Simulation summary

Q: What does PBE0-D3(BJ)//ωB97X-D3(BJ) give for the gas-phase dissociative ionization e⁻ + HfCl3(OtBu) → HfCl3⁺ + OtBu + 2 e⁻ (remark: not checked against measurements)?
A: The thermochemical threshold energy at 0 K is 13.12 eV.